Calculated properties

r²SCAN+rVV10 run on non-crystalline Ta2O5, reaction Ta-O + H2O → Ta-OH + H-O of one molecule with one Ta-O bond, at one 1.92 Å bond picked for a low product, with the attacked Ta bonded to 6 O, and the leaving O to 2 Ta at an angle of 143° to the bond, with the molecule beside it, before it reacts (remark: a learned potential made the glass; other bonds change too) finished: distance from the attacked Ta to the leaving O = 1.92 Å, distance from the attacked Ta to the molecule's O = 3.19 Å, distance from the molecule's O to the transferred H = 0.99 Å, distance from the leaving O to the transferred H = 2.70 Å